First-principles data

We ran PBEsol+DMFT on AlRu4Ge5 (space group Amm2) and found that its largest paramagnetic-state d-shell local moment at long times is 0.317 μB, its largest instantaneous d-shell moment m_inst is 1.489 μB and its mass enhancement m*/m is 1.332.
We ran PBEsol+DMFT on Ir3Ti3SiGe2 (space group P-62m) and found that its largest paramagnetic-state d-shell local moment at long times is 0.173 μB, its largest instantaneous d-shell moment m_inst is 1.609 μB and its mass enhancement m*/m is 1.149.